DFT results

Compound	Symmetry	Functional	Remark	Mixing energy relative to AlP and InP in the P63/mmc structure [meV/atom]
hexagonal AlIn2P3	P6322	HSE06	doubtful: the cell and its end members may not have kept one structure	78.75